ZnSO4 (space group I-4) | PBEsol | calculated energy band gap: 4.5 eV
anatase titanium dioxide, uniaxially strained by +1% along [110] | HSEsol | calculated energy band gap: 3.5 eV; vs expt.: unstrained TiO2 (anatase, I41/amd): band gap = 3.2 eV (bulk)
AlYBN₃ (space group P3̄m1) | rVV10 | calculated energy band gap: 0.0 eV
ZrO2 (space group P42/nmc), -1.2% biaxial strain in the (110) plane | mBJ | calculated energy band gap: 5.0 eV; vs expt.: unstrained ZrO2 (tetragonal, P42/nmc): band gap = 5.8 eV
Hf₂TiC₂N (space group I4mm), uniaxially strained by -3% along [110] | PBE | calculated energy band gap: 0.0 eV
NiPtFeMn (space group Pmmm), +1.5% isotropic strain within the (001) plane | PBE | calculated energy band gap: 0.0 eV
lanthanum lutetium oxide (LaLuO₃) (space group P3m1) | LDA | calculated energy band gap: 4.0 eV; vs expt.: LaLuO3 (perovskite, Pnma): optical gap = 5.6 eV
HfSi₂N₄ (space group Cc), uniaxially strained by -1.2% along [100] | PBE0@PBE | calculated energy band gap: 3.8 eV
Pb₂Cu₅Ag (space group Amm2) | PBE | calculated energy band gap: 0.0 eV
InSbSTe2, sheet | PBEsol | calculated energy band gap: 0.4 eV
calcite-type vanadium borate (space group R3̄c), -2.4% isotropic strain within the (0001) plane | PBE | calculated energy band gap: 0.0 eV
ordered GaTe₀.₅S₀.₅ (space group P6̄m2), +1.5% (0001) biaxial strain, out-of-plane dimension fixed | PBEsol+D3(BJ) | calculated energy band gap: 0.0 eV
Zn₅Hg₂S₆Te (space group R3m), +2% isotropic strain within the (0001) plane | HSE06 | calculated energy band gap: 0.6 eV
ordered PdSi₀.₅Ge₀.₅ (space group P2₁), uniaxially strained by -3% along [010], zero transverse strain | PBE | calculated energy band gap: 0.0 eV
ZnMg₅O₆ (space group C2/m), uniaxially strained by -3.6% along [100] | GLLB-SC | calculated energy band gap: 6.4 eV
arsenic pentafluoride (AsF₅) (space group I4/m) | HSE06@PBE | calculated energy band gap: 5.8 eV